| Compound | Space group | Case | Theory | Remark | Result | measured |
|---|---|---|---|---|---|---|
| fcc Rh | - | He_i[0], 27-atom supercell, elemental reference states | MACE-MPA-0 (machine-learned potential) | - | energy of formation 0.43 eV | - |
| Mg1 O1 | Pm-3n, cubic | H_i[0], 24 atoms/cell | mBJ | - | calculated maximum gap around the Fermi energy 3.751 eV; calculated energy gap between occupied and unoccupied states 0.620 eV | undoped Mg1 O1 (rock-salt, Fm-3m): band gap = 7.8 eV (approximate) |
| Bi1 In2 Sb1 | P4mm, tetragonal | F_i[0], 32 atoms/cell | PBE+D3(BJ) | - | maximum host-atom displacement 0.717 Å | - |
| Ba1 O6 Sr1 Zr2 | I-42m, tetragonal | - | GGA-PBEsol | - | a-axis lattice constant 5.824 Å; c 8.385 Å; ρ 5.879 g cm⁻³; average nearest-neighbor distance 2.214 Å; average nearest-neighbor distance around Zr (CN = 6) 2.095 Å | - |
| Mg4CdSe5 | R3m | (11-20) surface, 8.5 Å film | LAK | - | calculated min. direct gap 2.930 eV | - |
| C1 Cs1 N1 S1 | Pnma, orthorhombic | (1 0 0) face, thickness t = 7.9 Å | revTPSS | - | calculated bandgap 4.42 eV | - |
| Al8 As3 P1 Sb4 | I-4m2, tetragonal | - | PET-MAD-S 1.6 (machine-learned potential) | - | K0 59 GPa | - |
| As2 H5 O10 P1 | P-1, triclinic | - | PBEsol+D3(BJ) | doubtful: it includes the strain energy of another functional's geometry | excess enthalpy over a mechanical mixture of P-1 H5As3O10 and P-1 H5P3O10 36.33 meV/atom | - |
| Li2 Mg2 O5 Sr2 | P-3m1, trigonal | V_O[0] (next to 6 Sr), 33 atoms/cell | WC | - | calculated maximum gap around the Fermi energy 2.296 eV; calculated energy gap between occupied and unoccupied states 0.233 eV | - |
| Mo1 Ru1 Si1 | F-43m, cubic | (1 1 0) face, thickness t = 4.1 Å | DFT-LDA | - | work function φ 4.48 eV | - |
| Al3 As5 Ga3 P1 | Cm, monoclinic | - | PBE+D3(BJ) | doubtful: it includes the strain energy of another functional's geometry | formation energy from the elements -0.37 eV per atom | - |
| CdMnO2 | Cm | - | PET-OMat-S (machine-learned potential) | - | G_VRH 22.54 GPa; Hill-averaged Young's modulus 62.78 GPa; highest Γ-point phonon frequency of the simulation cell 470.2 cm-1; VRH Poisson's ratio 0.393; polycrystalline longitudinal sound velocity 4.897 km/s; polycrystalline shear wave velocity 2.060 km/s | - |
| GeSi2N4 | Pm | Sb substituting for Ge (site 1 of 2), 1 in 4 | SevenNet-0 (machine-learned potential) | - | substitutional energy 2.72 eV | - |
| Hg2 Mg3 S4 Se1 | R3m, rhombohedral | (11-20) face, thickness t = 6.2 Å | GGA-PBEsol | - | γ_surf 0.44 J/m^2 | - |
| Ge1 N8 Si5 | I-4, tetragonal | In_Si (site 2 of 2), x_In = 10% | mBJ | - | total spin magnetic moment of the cell 1 μB; largest atomic spin magnetic moment 0.115 μB | - |
| In3 Ni1 Pd1 | P3m1, trigonal | - | GGA-PBEsol | - | a-axis lattice constant 4.439 Å; c 5.426 Å; ρ 9.138 g cm⁻³; average nearest-neighbor distance 2.680 Å; shortest interatomic distance 2.644 Å | - |
| YSc2N3 | C2/m | neutral N vacancy (next to 5 Sc and 1 Y), 24-atom cell, from the pure elements | GGA-PBE | - | energy of formation 3.22 eV | - |
| Ca1 Cl1 F1 | Pmmn, orthorhombic | Se_Cl, +1.2% equibiaxial strain parallel to (100), Se doping level 25% | PBE+D3 | - | total spin magnetic moment of the cell 1 μB; largest atomic spin magnetic moment 0.707 μB | - |
| beta-Si3N4 | - | (0001) face, thickness t = 4.4 Å | GGA-PBE | - | ionisation energy 5.84 eV | - |
| Ga2 In1 O6 Sc1 | P-3m1, trigonal | (10-10) face, thickness t = 11.5 Å | GGA-PBEsol | - | ionisation energy 6.43 eV | - |
| t-HfO2 | - | (1 0 0) face, thickness t = 7.1 Å | AM05 | - | EA 1.93 eV | HfO2 (phase not stated): electron affinity = 2.5 eV |
| cubic perovskite CsCdF3 | Pm-3m | - | GGA-PBE | - | static dielectric constant κ 9.6 | - |
| anti-CdCl2-type Cs2O | R-3m | (11-20) surface, 10.3 Å film | DFT-LDA | doubtful: it includes the strain energy of another functional's geometry | γ_surf 0.28 J/m^2 | - |
| hexagonal CdTe | - | (10-10) face, thickness t = 4.0 Å | HSE06@PBE | - | ionisation energy 5.82 eV | CdTe (phase not stated): ionisation energy = 5.78 eV (photothreshold) |